bare TiN(100), C atom (bonded to H and 2 C; one of 3 alike) of intact adsorbed benzaldehyde, coverage 0.86 per nm² | r2SCAN ΔSCF on r2SCAN+rVV10 geometries (remark: not checked against measurements) | core-level C 1s binding-energy shift (relative to C bonded to H and 2 C in gaseous benzaldehyde, a mean over 3 such atoms, after adding the adsorbate-free surface's work function) -3.33 eV | initial-state part of the C 1s shift (relative to C bonded to H and 2 C in gaseous benzaldehyde, a mean over 3 such atoms, after adding the adsorbate-free surface's work function) -0.83 eV | final-state (screening) part of the C 1s shift (relative to C bonded to H and 2 C in gaseous benzaldehyde, a mean over 3 such atoms, after adding the adsorbate-free surface's work function) -2.50 eV
Al2O3/4H-SiC(0001), C atom (bonded to 1 F at 1.48 Å and 3 Si at 1.88 to 1.90 Å; bonded to the added F; 1.1 Å into the 4H-SiC from the interface at the C face (000-1) of 4H-SiC) at a C dangling bond (backed by three Si) with added F (charge 0; 0.4 Å into the 4H-SiC from the interface at the C face (000-1) of 4H-SiC) in a stack | r2SCAN ΔSCF on HSE06 geometries (remark: atoms' shifts narrowly missed their lab check; one small model of the interface; includes a wider rearrangement of the stack) | C 1s BE shift vs. the same atom without the defect 2.19 eV
bare α-Al2O3(0001), C atom (in C2H7OSi; bonded to 3 H and Si; one of 2 alike) of reacted SiMe3(OH) (split into C2H7OSi (on Al and O) and CH3 (on Al)), coverage 0.73 per nm² | HSE06 ΔSCF on r2SCAN+rVV10 geometries (remark: not checked against measurements; other products may be lower) | core-level C 1s binding-energy shift (relative to C bonded to 3 H and Si in gaseous SiMe3(OH)) -0.37 eV
hydroxylated hexagonal La2O3(0001), with 10.0 OH per nm², C atom (in C4H13N2OTi; bonded to 3 H and N; one of 4 alike) of the adsorbed product of the step O-Ti(NMe2)3* + H2O → O-Ti(NMe2)2(OH)* + HNMe2 (earlier: Ti(NMe2)4 binds at O-H and loses NMe2 as HNMe2), coverage 0.83 per nm² | PBEsol ΔSCF on r2SCAN+rVV10 geometries (remark: not checked against measurements; one of several forms of this termination; the surface is metastable, as it has a lower form; the product may have lower forms; a little less sure, as it converged slowly) | carbon 1s core-level binding-energy shift relative to C bonded to 3 H and N in gaseous Ti[N(CH3)2]4, mean of 8 atoms of this kind -1.42 eV
H-covered Si(100)-p(2×1) with all dimers doubly occupied (one H per dimer Si), C atom (in C5HCuF6O2; bonded to 3 F and C; one of 2 alike) of the adsorbed product of the step Si-H* + Cu(hfac)2 → Si-Cu(hfac)* + Hhfac, 0.85 nm⁻² coverage | PBEsol ΔSCF on r2SCAN+rVV10 geometries (remark: not checked against measurements; the product may have lower forms) | C 1s XPS peak shift in binding energy, referenced to C with 4 bonded H neighbours in CH4 vapour 5.73 eV
bare Ru(0001), C atom (in C8H24N4Ta; bonded to 3 H and N; one of 8 alike) of the adsorbed product of the step Ta(NMe2)5 → Ta(NMe2)4* + NMe2*, coverage 0.99 per nm² | RPBE ΔSCF on r2SCAN+rVV10 geometries (remark: not checked against measurements; the product may have lower forms) | C 1s binding energy plus the adsorbate-free surface's work function, minus the 1s binding energy of C bonded to 3 H and N in gas-phase Ta(NMe2)5 -0.09 eV
pristine (-111) facet of m-HfO2, C atom (in C2H5; bonded to 2 H and C, and to Hf of the surface) of the adsorbed product of the step GaEt3 → GaEt2* + Et*, 0.76 nm⁻² coverage | r2SCAN ΔSCF on r2SCAN+rVV10 geometries (remark: not checked against measurements; the product may have lower forms) | ΔBE(C 1s) vs. C bonded to 3 H and C in GaEt3(g) -2.81 eV | initial-state part of the C 1s shift (relative to C bonded to 3 H and C in gaseous GaEt3) -0.96 eV | ΔBE_fs of C 1s referenced to C bonded to 3 H and C in gaseous GaEt3 -1.85 eV
hydroxylated wurtzite ZnO(10-10), with 3.0 terminal OH, 3.0 bridging OH and 3.0 H2O per nm², C atom (in C9H21O3Ti; bonded to 3 H and C; one of 6 alike) of the adsorbed product of the step O-H* + Ti(OiPr)4 → O-Ti(OiPr)3* + iPrOH, coverage 0.75 per nm² | r2SCAN ΔSCF on r2SCAN+rVV10 geometries (remark: not checked against measurements; the product may have lower forms) | core-level C 1s binding-energy shift (relative to C bonded to 3 H and C in gaseous Ti(OiPr)4) -0.55 eV | initial-state part of the C 1s shift (relative to C bonded to 3 H and C in gaseous Ti(OiPr)4) 0.09 eV | final-state (screening) part of the C 1s shift (relative to C bonded to 3 H and C in gaseous Ti(OiPr)4) -0.64 eV